In the lab, AlP (F-43m) shows a zone-centre TO phonon of 54.6 meV (300 K). zinc blende AlP in F-43m was studied in PET-OMat, harmonic, on a structure that the potential relaxed and DFT didn't, where its transverse optical phonon frequency at the Γ point equals 427 1/cm.